First-principles data

r²SCAN+rVV10 predicts that a gain peak (mostly the O-H stretch of hydrogen-bonded OH bonded to Si) in the infrared difference spectrum (after less before, reacting groups only, field normal to the surface, 20 cm-1 line width) of the step O-SiMe3* + HfCl4 → O-HfCl3* + SiMe3Cl (earlier: SiMe3(NMe2) binds at O-H and loses NMe2 as HNMe2) on α-cristobalite SiO₂(101) with a single-silanol density of 4.9 nm⁻² (1.6 nm² per periodic cell) (remark: not checked against measurements; the product may have lower forms) has an IR intensity gain per cell, expressed as a single line of equal peak height of 110 km/mol.